First-principles data

r2SCAN+rVV10 run on triclinic C7H3ClN2O2 (P-1, no. 2) (remark: doubtful) finished: hole eff. mass (directional harmonic avg.) = 2.811 m0
r2SCAN+D3(BJ) run on C56H62Sn2 (P-1) (remark: doubtful: it includes the strain energy of another functional's geometry) finished: E_form = -0.05 eV atom⁻¹